Computed values

## Zr4BiAs3Se4 [Cm]
OFR2 results
electronic density of states near the Fermi level (within about 0.4 eV): 0.219 states/eV per atom

## RuRhPt4Al6 [I4/mmm]
DFT (r2SCAN) results
electronic density of states near the Fermi level (within about 0.4 eV): 0.261 states/eV per atom

## monoclinic IrTeS₂ [C2/m]
DFT-LDA results
electronic density of states near the Fermi level (within about 0.4 eV): 0.303 states/eV per atom

## Pt4S5Te3 [P3m1]
hybrid DFT (HSE06) results
electronic density of states near the Fermi level (within about 0.4 eV): 0.149 states/eV per atom

## orthorhombic Ga₂Al₂Sb₃P₇ [Imm2]
DFT (r2SCAN) results
electronic density of states near the Fermi level (within about 0.4 eV): 0.242 states/eV per atom

## tetragonal TiZr₂Zn₃ [P4/mmm]
r²SCAN+rVV10 results
electronic density of states near the Fermi level (within about 0.4 eV): 0.528 states/eV per atom

## tetragonal Cr₃WSb₈ [P422], (110) in-plane biaxial strain of -3.6%
hybrid DFT (HSE06) results
electronic density of states near the Fermi level (within about 0.4 eV): 0.401 states/eV per atom
spin polarisation near the Fermi level: 22.59 %
maximum local spin moment: 4.035 μB
elastic strain energy: 29.20 meV atom⁻¹
average in-plane stress (σ_xx + σ_yy)/2 (tensile > 0): -6.245 GPa

## Cu3SbTe2S2 [Cmm2]
r²SCAN+D4 results
electronic density of states near the Fermi level (within about 0.4 eV): 0.437 states/eV per atom
ΔH_mix relative to Cu₃SbS₄ (P4̄3m) and Cu₃SbTe₄ (P4̄3m): 45.42 meV atom⁻¹

## trigonal HfTi₄S₄Se₆ [P3m1], ε_[11̄00] = -2.4%, uniaxial
r²SCAN+D3(BJ) results
electronic density of states near the Fermi level (within about 0.4 eV): 0.279 states/eV per atom
elastic strain energy: 4.877 meV atom⁻¹
longitudinal stress in uniaxial tension (+) or compression (−): -3.008 GPa

## orthorhombic W₃S₈O [Cmmm], at 6 GPa
r²SCAN+SOC results
electronic density of states near the Fermi level (within about 0.4 eV): 0.475 states/eV per atom

## PdPtNi8 [P4/m]
AM05 results
electronic density of states near the Fermi level (within about 0.4 eV): 1.528 states/eV per atom
spin polarisation near the Fermi level: -62.50 %
maximum local spin moment: 0.676 μB

## Hf3InN4 [Pm-3m]
DFT (r2SCAN) results
electronic density of states near the Fermi level (within about 0.4 eV): 0.259 states/eV per atom
maximum zone-centre phonon frequency ω_max of the modelled cell: 472.5 cm^-1
ΔH_mix relative to HfN (Fm3̄m) and InN (Fm3̄m): 132.4 meV atom⁻¹

## monoclinic Ti₂MoZr₆N₃ [C2/m], ε_[010] = -1%, uniaxial
DFT (r2SCAN) results
electronic density of states near the Fermi level (within about 0.4 eV): 0.696 states/eV per atom
elastic strain energy: 0.802 meV atom⁻¹
longitudinal stress in uniaxial tension (+) or compression (−): -1.400 GPa

## rhombohedral In₇N₃Sb₄ [R3]
AM05 results
electronic density of states near the Fermi level (within about 0.4 eV): 0.222 states/eV per atom

## hexagonal Ta₃AlB₈ [P6/mmm]
DFT (PBEsol) results
electronic density of states near the Fermi level (within about 0.4 eV): 0.234 states/eV per atom

## trigonal Y₂TiAl₉ [P3̄m1]
DFT (r2SCAN) results
electronic density of states near the Fermi level (within about 0.4 eV): 0.309 states/eV per atom
polycrystalline shear modulus in the Voigt-Reuss-Hill approximation: 69.77 GPa
E_VRH: 166.1 GPa
maximum zone-centre phonon frequency ω_max of the modelled cell: 339.6 cm^-1
ΔH_mix relative to YAl₃ (Pm3̄m) and TiAl₃ (Pm3̄m): 23.81 meV atom⁻¹
Poisson's ratio ν_H in the Hill approximation: 0.191